Calculated properties

Task: estimate the r2SCAN result for trigonal LaHfSbO6 (space group P312, no. 149) (temp. 300 K).
Answer: median free path of the heat carriers 29 nm, thermal-conductivity-weighted median phonon group velocity 2.6 km/s and median heat-carrier lifetime 11 ps

Q: What does r2SCAN + spin-orbit coupling give for electrons in the conduction band of monoclinic Lu2MoO6 (space group C2/c, no. 15) (remark: The electrons are so heavy that they may hop rather than move in bands, which the calculation assumes)?
A: The Seebeck coefficient at 600 K and a carrier concentration of 1e+18 cm⁻³ is -750 μV/K, the Seebeck coefficient at 600 K and a carrier concentration of 1e+19 cm⁻³ is -552 μV/K, the Seebeck coefficient at 600 K and a carrier concentration of 1e+20 cm⁻³ is -353 μV/K and the Seebeck coefficient at 600 K and a carrier concentration of 1e+21 cm⁻³ is -155 μV/K.

Q: What does r2SCAN + spin-orbit coupling give for monoclinic AgAlTeSe (space group Cc, no. 9)?
A: The Seebeck coefficient S of the undoped material at 900 K is -716 μV/K.

Task: estimate the r2SCAN+rVV10 result for tetragonal AgAuAl2Te4 (space group I-4, no. 82) (temp. 300 K).
Answer: lattice thermal conductivity (κl) along [100] 0.49 W m⁻¹ K⁻¹, lattice contribution to the b-axis thermal conductivity 0.49 W m⁻¹ K⁻¹ and lattice thermal conductivity along the c axis 0.38 W m⁻¹ K⁻¹

Task: estimate the r2SCAN result for Mg2GaTaN4 (space group Pmn21) (at 300 K).
Answer: intragrain lattice thermal conductivity along a for a grain size of 100 nm 21 W m⁻¹ K⁻¹, b-axis lattice thermal conductivity of a single 100 nm grain 9.9 W m⁻¹ K⁻¹ and grain-interior phonon thermal conductivity parallel to c at 100 nm grain size 17 W m⁻¹ K⁻¹

Q: What does r2SCAN give for rhombohedral CdGa4P4S (space group R3m, no. 160)?
A: The ε∞ is 8.62, the ionic contribution to the dielectric constant is 2.51, the index of refraction is 2.94, the Δn is 0.004, the below-gap reflectance is 0.242 and the αe is 36.2 Å³ per formula unit.

Task: estimate the r2SCAN+rVV10 result for orthorhombic BiIn2Se4 (space group Imma, no. 74).
Answer: DOS at EF with SOC 0.29 per eV per atom

Task: estimate the r2SCAN + spin-orbit coupling result for hole carriers in alpha-GaPO4 (space group P3121, no. 152) (remark: The holes are so heavy that they may hop rather than move in bands, which the calculation assumes).
Answer: peak τ-scaled power factor σS²/τ at 300 K 11 ×10¹⁰ W/(m K² s), peak τ-scaled power factor σS²/τ at 600 K 10 ×10¹⁰ W/(m K² s) and peak τ-scaled power factor σS²/τ at 900 K 9.5 ×10¹⁰ W/(m K² s)

Task: estimate the r2SCAN + spin-orbit coupling result for electrons in the conduction band of orthorhombic HgCdSe2 (space group Pmn21, no. 31) (remark: The undoped crystal's own electrons and holes change the coefficient by 10 μV/K or more up to 10¹⁸ per cm³ at 600 K and up to 10¹⁹ at 900 K, and the second set's often at heavier doping and lower temperature too. Those values hang on the gap, and on giving electrons and holes the same relaxation time. r2SCAN usually makes a gap too narrow. HSE06 gives these bands a gap of 0.56 eV).
Answer: Seebeck coefficient at 300 K and a carrier concentration of 1e+18 cm⁻³ -97 μV/K and Seebeck coefficient at 300 K and a carrier concentration of 1e+19 cm⁻³ -40 μV/K

Q: What does r2SCAN+U and HSE06 give for rhombohedral Ca2CoWO6 (space group R3, no. 146)?
A: The maximum e33 over all directions is 4.63 C/m², the maximum longitudinal piezoelectric strain coefficient is 40.0 pC/N, the max. piezo charge constant d (shear mode) is 35.8 pC/N, the absolute value of the hydrostatic piezoelectric modulus dh is 24.7 pC/N, the maximum longitudinal piezoelectric voltage coefficient is 74.1 mV m/N and the maximum thickness-mode electromechanical coupling coefficient k_t² is 28.4 %.

Task: estimate the r2SCAN result for monoclinic BaLaZrN3 (space group P21/m, no. 11) (temp. 300 K).
Answer: phonon thermal conductivity (κph) 4.1 W m⁻¹ K⁻¹, lattice thermal conductivity κ_pure of isotopically pure material 4.1 W m⁻¹ K⁻¹, polycrystalline lattice thermal conductivity (100 nm grain size) 3.1 W m⁻¹ K⁻¹, thermal diffusivity due to phonons 2.1 mm²/s, volumetric heat capacity at constant volume 2.00 MJ/(m³ K) and mode-heat-capacity-weighted average anharmonic linewidth as a percentage of frequency 3.1

Q: What does r2SCAN give for K2BaCr2O8 (space group R-3m)?
A: The vibrational frequency with the highest IR intensity is 915 cm^-1, the intensity of the strongest IR band is 3272 km/mol, the total infrared absorption intensity is 5393 km/mol and the highest infrared-active longitudinal optical mode frequency is 986 cm^-1.

Q: What does r2SCAN give for Na2HPO4·H2O (space group P-1)?
A: The average volume per atom is 10.0 Å^3/atom.

Task: estimate the r2SCAN+rVV10 and r2SCAN result for Mg2P2Se6 (space group R-3).
Answer: ⟨ħω_LO⟩ 35 meV

Q: What does r2SCAN give for cubic SrIrF6 (space group Fm-3m, no. 225) (remark: has imaginary modes; without LO-TO splitting)?
A: The top zone-centre optical mode is 661 cm^-1.

Task: estimate the r2SCAN result for InP3 (space group R-3m).
Answer: resistivity ρ at 300 K 77.0 μΩ-cm